Computed values

PdSi2Ti (#26), (110) surface plane, 8.8 Å film by PET-OMAD-S (machine-learned potential) => E_surf 1.21 J/m2
SrMg2N2 (P-3m1), (11-20) surface, 7.3 Å film by PBE => E_surf 1.28 J/m2
Mo2W (#69), (010) surface plane, 8.9 Å film by SevenNet-l3i5 (machine-learned potential) => E_surf 2.83 J/m2
Cs2NiO2 (I4/mmm), (110) surface, 12.3 Å film by PBE+U (remark: doubtful: it includes the strain energy of another functional's geometry) => E_surf 0.16 J/m2
CaNi2P2 (#139), (100) surface plane, 3.9 Å film by r2SCAN (remark: doubtful: it includes the strain energy of another functional's geometry) => E_surf 1.18 J/m2
GeSiCSn (R3m), (11-20) surface, 3.7 Å film by PBE => E_surf 0.81 J/m2
Al2B3N5 (#5), (100) surface plane, 12.5 Å film by PBEsol => E_surf 2.46 J/m2
Al3As2Sb (#156), (11-20) surface plane, 8.3 Å film by WC (remark: doubtful: it includes the strain energy of another functional's geometry) => E_surf 0.70 J/m2